Simulation summary

V3CaSb4 (Fmmm) by DFT-PBEsol → bulk elastic modulus 79 GPa